Compound & Case & Method & Remark & Vertical level above valence band of amorphous Si3N4 (charge 0 to +1) [eV] & Relaxation energy after the vertical transition (charge 0 to +1) [eV] & Mass-weighted displacement ΔQ between the charge states (+1/0) [amu^½ Å] \\
\hline
N vacancy near the interface of SiO2 on Si3N4 (model 2) & interface 2, depth 2.2 Å into a-Si$_{3}$N$_{4}$, 3 silicon neighbors & DFT-HSE06 & one site in one model; a metastable level; this method missed its lab check; includes rebonding & 0.20 & 2.89 & 14.3 \\